Simulation summary

At the r2SCAN meta-GGA level, Al at the Σ17 (410)[001] symmetric tilt grain boundary in fcc Cu (substituting on the most compressed Cu site, one solute atom per 0.79 nm²) (remark: this method missed its lab check) shows a segregation energy from a substitutional site in bulk Cu (negative if bound) of 0.19 eV.